First-principles data

Formula; Symmetry; Functional; Plasma energy ħω_p [eV]; rms electron speed at EF [×10⁶ m/s]; Total DOS at the Fermi level (both spins) [per eV per atom]; λe-ph; Transport e-ph coupling strength (λtr); Phonon energy ħω where cumulative λtr(ω) reaches λtr/2 [meV]
Ti7NbN8; Fm-3m; r²SCAN; 7.0; 0.67; 0.40; 0.99; 1.30; 23
Ba2CuAu; Pmc21; PBEsol with spin–orbit coupling; 2.2; 0.31; 0.62; 0.31; 0.31; 7.6